Simulation summary

r²SCAN predicts that a (11-20) film of LaTaSi3 (about 9 Å thick (on the ordered crystal's own axes), with Sn for the outermost Si) has a workfunction of 4.2 eV.
PBEsol predicts that the AlNiGe(110) surface in F4̄3m (3.9 Å film) (remark: doubtful) has a workfunction of 4.7 eV.
r2SCAN+D3(BJ) predicts that Cu_Zn in a sheet of In₂ZnSe₄ (1 in 4) (remark: doubtful) has a workfunction of 6.5 eV.
r²SCAN predicts that the Ni₂TiHfSi₂(112̄0) surface in R3m (6.0 Å film) has a workfunction of 4.2 eV.
HISS predicts that the Al₃Ni₂Pt(101̄0) surface in P3̄m1 (7.2 Å film) has a workfunction of 4.6 eV.
mBEEF predicts that the (100) surface of BaMg2AuAg in I4mm (8.9 Å film) has a workfunction of 3.4 eV.
optPBE-vdW gives the (100) surface of CeCoGe3 in I4mm (10.6 Å film) a workfunction of 4.2 eV.
r2SCAN+SOC gives the (100) surface of YRhAu2 in I-4m2 (12.5 Å film) a workfunction of 3.8 eV.
HSE12s gives the Ti₆C₂N(001) surface in P4₂/mnm (9.2 Å film) a workfunction of 3.2 eV.
HSE06 predicts that the MoMg₃N₃(001) surface in Cmcm (8.9 Å film) has a workfunction of 3.1 eV.
PBEsol gives a freestanding sheet of TaHfS₂TeSe a workfunction of 4.8 eV.
r²SCAN gives the MnVZr₂Ge₂(001) surface in P4̄m2 (21.2 Å film) (remark: doubtful) a workfunction of 3.2 eV.
HSE06 gives the PdTa₃(100) surface in Cmmm (10.3 Å film) a workfunction of 4.0 eV.
r²SCAN predicts that the WTaO₄(100) surface in Pmn2₁ (8.3 Å film) has a workfunction of 3.6 eV.
PBEsol gives the (110) surface of Pd4Cu in I4/mmm (5.8 Å film) a workfunction of 5.2 eV.
BLYP gives the Ir₃Cr(111) surface in Pm3̄m (4.4 Å film) (remark: doubtful) a workfunction of 4.6 eV.
r²SCAN predicts that a (110) film of VRu (about 8 Å thick, with Fe for the outermost Ru) (remark: doubtful) has a workfunction of 4.5 eV.
HSE03 gives the NiPt₃(112̄0) surface in R3̄m (5.4 Å film) a workfunction of 5.1 eV.
HSE06 predicts that the AlZnCuPd(110) surface in F4̄3m (4.2 Å film) (remark: doubtful: the k-mesh, or the interpolation on it, may be too coarse) has a workfunction of 4.5 eV.
v2-sregTM gives a (101) surface slab of SnInCu (about 11 Å thick ({111} on the underlying cubic axes), with Pd for the outermost In) a workfunction of 4.4 eV.
PBEsol predicts that the (10-10) surface of HfRuGa in P-62m (18.2 Å film) has a workfunction of 4.4 eV.
vdW-DF predicts that the Al₂MnCr(110) surface in P4mm (8.2 Å film) has a workfunction of 4.4 eV.
vdW-DF3-opt2 gives Sn_Ti in a sheet of Ti₃ZrSe₈ (1 in 9) a workfunction of 5.7 eV.
r²SCAN predicts that the Zr₅S₂(001) surface in C2/c (6.4 Å film) has a workfunction of 3.5 eV.